We ran MS-PBEl on tetragonal NbPt5Zn2 (No. 139) (under biaxial strain of -2% in the (001) plane) and found that its near-Fermi-level density of states (DOS, window half-width ≈ 0.2 eV) is 0.384 states/eV per atom.
We ran PBEsol on hexagonal La2Cu2PbSn (No. 187) (under biaxial strain of +1.6% in the (0001) plane) and found that its near-Fermi-level density of states (DOS, window half-width ≈ 0.2 eV) is 0.316 states/eV per atom, its E_strain is 5.364 meV per atom and its average in-plane normal stress (+ tensile, − compressive) is 2.117 GPa.
We ran AM05 on tetragonal Ca2MgHgAs4 (No. 119) and found that its near-Fermi-level density of states (DOS, window half-width ≈ 0.2 eV) is 0.171 states/eV per atom.
We ran r²SCAN on monoclinic Mn2Au4Zn3 (No. 12) and found that its near-Fermi-level density of states (DOS, window half-width ≈ 0.2 eV) is 0.361 states/eV per atom, its spin polarisation in the vicinity of the Fermi level is -24.62 % and its largest local magnetic moment (spin contribution) is 4.258 μB.
When tetragonal BaMg2Au2 (No. 139) (+1.5% uniaxial deformation along [001], cell otherwise fixed) is calculated with r²SCAN, the near-Fermi-level density of states (DOS, window half-width ≈ 0.2 eV) is 0.434 states/eV per atom, the E_strain is 0.936 meV per atom and the uniaxial stress (tension positive) is 0.954 GPa.
We ran PBEsol on BeAg2VSe4 (I-4) and found that its near-Fermi-level density of states (DOS, window half-width ≈ 0.2 eV) is 0.327 states/eV per atom, its spin polarisation in the vicinity of the Fermi level is 100 % and its largest local magnetic moment (spin contribution) is 1.119 μB.
We ran r2SCAN+rVV10 on LaCoSb (I41md) (on the lattice of LaCoAs) and found that its near-Fermi-level density of states (DOS, window half-width ≈ 0.2 eV) is 0.920 states/eV per atom.
When hexagonal AsS (No. 186) is calculated with mBEEF (remark: doubtful), the near-Fermi-level density of states (DOS, window half-width ≈ 0.2 eV) is 0.835 states/eV per atom.
We ran optB88-vdW on orthorhombic Si2C3 (No. 74) and found that its near-Fermi-level density of states (DOS, window half-width ≈ 0.2 eV) is 0.226 states/eV per atom.
When HfNbPtS6 (P3m1) (-1% uniaxial strain along [11-20]) is calculated with HSE06+D3(BJ), the near-Fermi-level density of states (DOS, window half-width ≈ 0.2 eV) is 0.184 states/eV per atom.
We ran rMGGAC on antiperovskite FeCo3N (remark: doubtful) and found that its near-Fermi-level density of states (DOS, window half-width ≈ 0.2 eV) is 1.371 states/eV per atom, its spin polarisation in the vicinity of the Fermi level is -5.02 % and its largest local magnetic moment (spin contribution) is 3.161 μB.
We ran HSE06 on orthorhombic Hf3TiN2 (No. 38) (under biaxial strain of -0.5% in the (001) plane) and found that its near-Fermi-level density of states (DOS, window half-width ≈ 0.2 eV) is 0.304 states/eV per atom.
We ran PBEsol+U+SOC on tetragonal La3Mg4Lu (No. 123) and found that its near-Fermi-level density of states (DOS, window half-width ≈ 0.2 eV) is 1.000 states/eV per atom.
We ran PBEsol on cubic CoNi7 (No. 225) (under biaxial strain of -0.5% in the (001) plane) and found that its near-Fermi-level density of states (DOS, window half-width ≈ 0.2 eV) is 1.556 states/eV per atom, its spin polarisation in the vicinity of the Fermi level is -80.50 %, its largest local magnetic moment (spin contribution) is 1.678 μB, its E_strain is 0.514 meV per atom and its average in-plane normal stress (+ tensile, − compressive) is -1.532 GPa.
We ran PBEsol on rhombohedral In4AlSb5 (No. 166) and found that its near-Fermi-level density of states (DOS, window half-width ≈ 0.2 eV) is 0.588 states/eV per atom.
When trigonal Sc2TiN3 (No. 164) is calculated with PBEsol, the near-Fermi-level density of states (DOS, window half-width ≈ 0.2 eV) is 0.224 states/eV per atom.
We ran r²SCAN on MoCo2CuAl4 (R-3m) and found that its near-Fermi-level density of states (DOS, window half-width ≈ 0.2 eV) is 0.666 states/eV per atom.
When tetragonal WPd8 (No. 139) (lattice parameters set to WRu8 values) is calculated with PBEsol, the near-Fermi-level density of states (DOS, window half-width ≈ 0.2 eV) is 0.713 states/eV per atom, the shear modulus (VRH average) is 106.3 GPa, the isotropic Young's modulus in the Voigt–Reuss–Hill (VRH) scheme is 286.3 GPa, the elastic stiffness constant C11 is 475.7 GPa, the elastic stiffness constant C12 is 184.9 GPa and the elastic stiffness constant C13 is 270.2 GPa.
When monoclinic Sc4SnPTe2 (No. 10) is calculated with r²SCAN, the near-Fermi-level density of states (DOS, window half-width ≈ 0.2 eV) is 0.378 states/eV per atom.
We ran LDA (VWN) on L12 YPt3 and found that its near-Fermi-level density of states (DOS, window half-width ≈ 0.2 eV) is 0.761 states/eV per atom.
We ran r²SCAN on tetragonal VZnGa2 (No. 119) (+1.2% uniaxial deformation along [001]) and found that its near-Fermi-level density of states (DOS, window half-width ≈ 0.2 eV) is 0.431 states/eV per atom, its average Fermi velocity is 4.210 10⁵ m/s, its E_strain is 1.350 meV per atom and its uniaxial stress (tension positive) is 2.494 GPa.
We ran optB86b-vdW on VMo3 (Fm-3m) and found that its near-Fermi-level density of states (DOS, window half-width ≈ 0.2 eV) is 0.550 states/eV per atom and its average Fermi velocity is 6.377 10⁵ m/s.
When monoclinic Hf2ZrSe4Te2 (No. 8) (lattice parameters set to Hf2TiSe4Te2 values) is calculated with r2SCAN+D3(BJ), the near-Fermi-level density of states (DOS, window half-width ≈ 0.2 eV) is 0.128 states/eV per atom.
We ran MS1 on rhombohedral W2VCr2N5 (No. 160) (remark: doubtful) and found that its near-Fermi-level density of states (DOS, window half-width ≈ 0.2 eV) is 0.385 states/eV per atom, its spin polarisation in the vicinity of the Fermi level is -23.09 % and its largest local magnetic moment (spin contribution) is 2.675 μB.